First-principles data

r2SCAN predicts that tetragonal Ti3P (No. 86) has a K_0 of 150 GPa.

r2SCAN predicts that orthorhombic CaPrNi2O6 (No. 31) has a modulus of rigidity of 77 GPa and a Young's modulus E of 203 GPa.